First-principles data

PBE gives monoclinic GeSiO4 in #4 (+0.75% shear strain between [001] and [010]) a CBM effective mass of 0.59 m_0.
PBE gives orthorhombic Sr2RhO2S2 in #44 (-0.75% uniaxial strain along [001]) a density of states within about 0.2 eV of the Fermi energy of 0.467 states/eV per atom, a spin polarization near E_F of -54.58 %, a maximum site-projected spin moment of 0.383 Bohr magnetons, a ΔE vs. the undeformed cell of 0.530 meV/atom and a uniaxial normal stress (compression negative) of -1.018 GPa.
MACE-MPA-0+D3(BJ) (machine-learned potential) gives AuSO3 in P21/m (remark: without LO-TO splitting) a top zone-centre optical mode of 976 1/cm.
PBE predicts that tetragonal La2NiSiO6 in #123 has a density of states within about 0.2 eV of the Fermi energy of 0.188 states/eV per atom, a spin polarization near E_F of -58.86 % and a maximum site-projected spin moment of 0.438 Bohr magnetons.